Computed values

| crystal | space group | system | theory | remark | result |
|---|---|---|---|---|---|
| gaseous SnF4(NCMe) | - | NCMe: acetonitrile | PBE0-D3(BJ) | - | central-atom-to-ligand Sn-F distance 1.897 Å; central-atom-to-ligand Sn-N distance 2.299 Å; intrinsic atomic orbital charge on the central Sn 2.16 e; net Bader charge on the Sn center 2.75 e |
| H_i in a-In-Zn-O (In:Zn = 1:1) | - | - | HISS + transition-state theory with r²SCAN prefactors | a learned potential made the glass; the activation energy is too high, to judge by measurements | sample-to-sample standard deviation of the diffusion activation energy, charge +1, 100–400 °C 0.08 eV |
| clean germanium (001) 2×1 surface under an equibiaxial in-plane strain of −1.5% | - | reaction AsH3(g) → AsH2* + H* (dissociative adsorption) at the two atoms of one dimer (bare Ge and bare Ge), 2.48 nm² cell | r²SCAN+rVV10 | - | ΔZPE‡ (transition state minus adsorbed state) -0.09 eV; ZPE(TS) − ZPE(separated reactants) -0.03 eV; ZPE contribution to the adsorption energy of the precursor state before reaction 0.06 eV; zero-point energy correction to the reaction energy from the separated reactants to the product 0.04 eV |
| HBr on F-terminated monoclinic HfO₂(1̄11), 18.3 F per nm² | - | coverage 0.76 per nm², intact | RPA@PBEsol//r²SCAN+rVV10 | not checked against measurements; the surface is metastable, as it has a lower form | adsorption energy, negative when adsorption is favourable -0.27 eV |
| SiO₂ (amorphous, dried, strained and exposed Si, free OH: 1.4/nm²) | - | P atom (in C4H10O3P; bonded to 3 O and C) of reacted BuPO3H2 (split into C4H10O3P (on Si) and H (on O)), coverage 0.69 per nm² | HSE06 ΔSCF on r²SCAN+rVV10 geometries | not checked against measurements; one small patch, and a learned potential made the glass; the surface is metastable, as it has a lower form; other products may be lower | core-level P 2p3/2 binding-energy shift (relative to P bonded to 3 O and C in gaseous BuPO3H2) 0.40 eV |
| polar orthorhombic (Pca21) ZrO2 with Ge on 6.25% of the cation sites | - | (111) film at -2% biaxial strain, one quasi-random Zr30Ge2O64 cell | r²SCAN+rVV10 | not checked against measurements | average clamped static dielectric constant 27.8; out-of-plane static relative permittivity of the film, strain-clamped 30.6; average high-frequency dielectric constant ε_∞ 4.99; static k value along the long a-axis at fixed strain 19.8; clamped static relative permittivity along b 27.4; ε_33^S (static, polar axis c) 36.3 |
| gas-phase silylation MoCp(CO)2(NO) + SiH4 → Mo(SiH3)(CO)2(NO) + CpH | - | - | PW6B95-D3(BJ)//ωB97X-D3(BJ) | not checked against measurements; the saddle lies below the separated products | activation enthalpy at 298 K relative to the separated reactants on the singlet surface 226.5 kJ/mol |
| elementary step hfac* + N₂H₄* → H(hfac)* + NH₂NH* over Ru(0001) | - | Hhfac: hexafluoroacetylacetone (enol), hfac: hexafluoroacetylacetonate | rev-vdW-DF2 | - | d(N–H) at the transition state for the bond being cleaved 1.70 Å; O–H distance in the transition state, forming bond 1.05 Å; absolute value of the transition-state imaginary frequency, frozen slab 262 cm⁻¹; net Bader charge of the adsorbate at the transition state -1.27 e; zero-point energy correction to the forward activation energy -0.08 eV |
| dimerized Si(100)-(2×1) with one terminal Si-H bond per dimer atom | - | etch step (*Si)2(*SiH)Si(CH3) + HCl(g) → (*Si)2SiCl(CH3) + *SiH2 (HCl breaking the Si-Si dimer bond), 1.18 nm² cell | transition-state theory on HSE06-D3(BJ)//r²SCAN+rVV10 | r2SCAN+rVV10 missed its lab check on barriers | log10(r/s⁻¹) for barrier crossing per vacant site from the gas at 1 Torr and 25 °C -16.6; log10(r/s⁻¹) for barrier crossing per vacant site from the gas at 1 Torr and 250 °C -8.3; log10(r/s⁻¹) for barrier crossing per vacant site from the gas at 1 Torr and 600 °C -3.7; log base 10 of the per-second reaction rate constant of the adsorbed species at 25 °C -10.2; log base 10 of the per-second reaction rate constant of the adsorbed species at 250 °C -0.8 |
| ordered Hf₀.₅Zr₀.₅O₂ | Pc | Hᵢ–Y_Hf center, polar orthorhombic phase, Hf and Zr in alternate (001) planes, charge 0, C1 symmetry, local vibrational mode: the 2nd highest of 2, a bend or wag of H across its bond to O | r2SCAN meta-GGA | - | mode frequency (harmonic) 955 cm⁻¹; harmonic vibrational frequency with ¹⁸O substituted for ¹⁶O at an O site 0.97 Å from the defect H atom 953 cm⁻¹ |
| one added water molecule (whole or as two hydroxyls) in amorphous In-Zn oxide (In:Zn = 1:3) | - | mean over sites beside voids, Fermi level at the conduction band minimum, against water vapour | HISS | a learned potential made the glass; not checked against measurements, and a related check on crystals missed; without dispersion | formation energy (charge 0, as two hydroxyls) -1.01 eV |
| 3C-carborundum | - | migration of the Ti interstitial, path: the lowest for long-range travel, charge +4 | r2SCAN meta-GGA | not checked against measurements | energy barrier to migration with the cell volume changed hydrostatically by -1.5% 3.495 eV; energy barrier to migration with the cell volume changed hydrostatically by +1.5% 3.470 eV; lowest migration barrier over all orientations under -2% biaxial strain in the (001) plane 3.473 eV; lowest migration barrier over all orientations under +2% biaxial strain in the (001) plane 3.431 eV; activation energy for migration in the most favorable orientation, uniaxially stressed along [110] to -1% strain 3.403 eV; activation energy for migration in the most favorable orientation, uniaxially stressed along [110] to +1% strain 3.392 eV |